## clean adatom-covered Ge(111)-(2×2) surface, neutral C atom on Ge's site, 1.66 nm² cell
RPBE//r2SCAN+rVV10 results
remark: r2SCAN+rVV10 missed its lab check
segregation energy from the sixth atomic layer to an adatom's place (negative if favourable): 1.37 eV
segregation energy from the sixth atomic layer to the top atomic layer (a site that bears an adatom) (negative if favourable): 0.41 eV
segregation energy from the sixth atomic layer to the top atomic layer (a threefold site) (negative if favourable): -0.11 eV
segregation energy from the sixth atomic layer to the second atomic layer (negative if favourable): -0.24 eV
segregation energy from the sixth atomic layer to the third atomic layer (negative if favourable): -0.18 eV

## GaN(000-1)-(2×2)-Ga_ad, clean surface, neutral In atom on Ga's site, 1.05 nm² cell
RPBE//r2SCAN+rVV10 results
remark: r2SCAN+rVV10 missed its lab check
segregation energy from the sixth atomic layer to an adatom's place (negative if favourable): -1.24 eV
segregation energy from the sixth atomic layer to the second atomic layer (negative if favourable): -1.01 eV
segregation energy from the sixth atomic layer to the fourth atomic layer (negative if favourable): -0.05 eV

## clean adatom-covered Si(111)-(2×2) surface, neutral As atom on Si's site, 1.54 nm² cell
RPBE//r2SCAN+rVV10 results
remark: r2SCAN+rVV10 missed its lab check
segregation energy from the sixth atomic layer to an adatom's place (negative if favourable): -0.81 eV
segregation energy from the sixth atomic layer to the top atomic layer (a site that bears an adatom) (negative if favourable): -0.63 eV
segregation energy from the sixth atomic layer to the top atomic layer (a threefold site) (negative if favourable): -1.39 eV
segregation energy from the sixth atomic layer to the second atomic layer (negative if favourable): -0.30 eV
segregation energy from the sixth atomic layer to the third atomic layer (negative if favourable): -0.21 eV